* Hf2Ti4NiSb (space group Pm), under biaxial strain of +0.8% in the (100) plane: HSE12s DOS within ~0.2 eV of E_F 0.730 states/eV per atom, ΔE vs. the undeformed cell 1.679 meV/atom, average in-plane stress (σ_xx + σ_yy)/2 (tensile > 0) 1.829 GPa
* Ti2WAl (space group P4/mmm): LDA+SOC DOS within ~0.2 eV of E_F 0.648 states/eV per atom, ⟨v_F⟩ 3.614 10⁵ m/s
* Co2PdGeSi2 (space group P4/mmm): MS-PBEl DOS within ~0.2 eV of E_F 0.342 states/eV per atom, spin polarization near the Fermi level -7.97 %, maximum local spin moment 0.768 Bohr magnetons
* hcp Al (space group P63/mmc), +1.8% shear strain between [0001] and [11-20]: HSE06 hybrid DFT DOS within ~0.2 eV of E_F 0.355 states/eV per atom, ⟨v_F⟩ 16.71 10⁵ m/s
* Zn3CuO (space group Pm-3m): HSE06 hybrid DFT DOS within ~0.2 eV of E_F 0.153 states/eV per atom
* Y3AgCd2 (space group P-3m1): r2SCAN meta-GGA DOS within ~0.2 eV of E_F 0.776 states/eV per atom
* Pu3Si2 (space group P4/mbm): N12 DOS within ~0.2 eV of E_F 3.493 states/eV per atom, spin polarization near the Fermi level 75.89 %, maximum local spin moment 5.111 Bohr magnetons
* Cu2AgSb (space group P4/mmm): DFT-LDA DOS within ~0.2 eV of E_F 0.301 states/eV per atom
* NiAuAgIn2 (space group P3m1): DFT (PBEsol) DOS within ~0.2 eV of E_F 0.476 states/eV per atom
* CuGe (space group P213): HSE06 hybrid DFT DOS within ~0.2 eV of E_F 0.240 states/eV per atom
* BaMgAu (space group P-62m), +3% uniaxial strain parallel to [11-20]: r2SCAN+D4 (remark: doubtful: the cells may differ in a second way, such as a distortion that only some of them made, so their differences needn't come from the stated change) DOS within ~0.2 eV of E_F 0.701 states/eV per atom
* ZrAgF6 (space group Fm-3m): LAK DOS within ~0.2 eV of E_F 0.753 states/eV per atom
* Zr4O2SbS (space group P-6m2), +2.25% shear, axes [0001] and [1-100]: WC DOS within ~0.2 eV of E_F 0.514 states/eV per atom
* GdCu2 (space group Imma): r2SCAN meta-GGA DOS within ~0.2 eV of E_F 0.646 states/eV per atom, spin polarization near the Fermi level 6.69 %, maximum local spin moment 7.199 Bohr magnetons
* infinite-layer SrCuO2 (space group P4/mmm), under 8 GPa pressure: HSE12s+SOC DOS within ~0.2 eV of E_F 0.137 states/eV per atom
* MnFeCo3PtNi2 (space group P2/m), under biaxial strain of +3.6% in the (001) plane: HSE06 hybrid DFT DOS within ~0.2 eV of E_F 0.235 states/eV per atom, spin polarization near the Fermi level -25.53 %, maximum local spin moment 3.967 Bohr magnetons
* BaSiBi2 (space group Cmcm): HSE06 hybrid DFT (remark: doubtful) DOS within ~0.2 eV of E_F 0.306 states/eV per atom
* Ti3Se4Te2 (space group C2/m): DFT-LDA DOS within ~0.2 eV of E_F 0.395 states/eV per atom
* Cu2Ga2Sn (space group P-3m1): DFT-LDA DOS within ~0.2 eV of E_F 0.332 states/eV per atom
* CoNiAl2 (space group Pmma), (010) plane strained biaxially by +2%, remaining dimensions unchanged: r2SCAN meta-GGA DOS within ~0.2 eV of E_F 0.526 states/eV per atom, ΔE vs. the undeformed cell 10.74 meV/atom, average in-plane stress (σ_xx + σ_yy)/2 (tensile > 0) 7.518 GPa
* Sr2RhCoSi2 (space group P-4m2): AM05 DOS within ~0.2 eV of E_F 0.527 states/eV per atom
* Hf5Fe4Au (space group P4/mmm): optB86b-vdW DOS within ~0.2 eV of E_F 0.549 states/eV per atom
* TiFe2In (space group P4/mmm): rVV10 DOS within ~0.2 eV of E_F 0.856 states/eV per atom, ⟨v_F⟩ 1.892 10⁵ m/s, spin polarization near the Fermi level -63.14 %, arithmetic mean of the Voigt and Reuss shear moduli 77.45 GPa, aggregate Young's modulus Y (VRH) 197.7 GPa, single-crystal elastic constant C11 267.0 GPa
* Ba5Sn (space group P4/mmm): PBEsol+D3(BJ) DOS within ~0.2 eV of E_F 1.495 states/eV per atom
* AuCu4In (space group Cmmm), on the lattice of AuAg4In: r2SCAN meta-GGA DOS within ~0.2 eV of E_F 0.310 states/eV per atom
* Hf2NbAl (space group Cmcm): rev-vdW-DF2 DOS within ~0.2 eV of E_F 0.825 states/eV per atom
* Zr2RuSi2 (space group Immm): r2SCAN meta-GGA DOS within ~0.2 eV of E_F 0.514 states/eV per atom
* Co2Ga3 (space group P-3m1): DFT-LDA DOS within ~0.2 eV of E_F 0.792 states/eV per atom
* LaPb (space group Pm-3m): r2SCAN+rVV10 DOS within ~0.2 eV of E_F 1.327 states/eV per atom, ⟨v_F⟩ 4.099 10⁵ m/s
* OsRuRh8 (space group P2/m), -2% biaxial strain in the (100) plane: HSE06 hybrid DFT (remark: doubtful: the average over energy may be far from the value at the Fermi level itself, and can even change the other way) DOS within ~0.2 eV of E_F 0.816 states/eV per atom
* CrCu3 (space group Pm-3m): DFT (PBEsol) (remark: not the ground state) DOS within ~0.2 eV of E_F 0.620 states/eV per atom, ⟨v_F⟩ 3.988 10⁵ m/s, spin polarization near the Fermi level 1.15 %, arithmetic mean of the Voigt and Reuss shear moduli 53.16 GPa, aggregate Young's modulus Y (VRH) 142.1 GPa, single-crystal elastic constant C11 184.1 GPa
* titanium carbide (space group Cmmm): HSE06 hybrid DFT DOS within ~0.2 eV of E_F 0.195 states/eV per atom, ⟨v_F⟩ 6.220 10⁵ m/s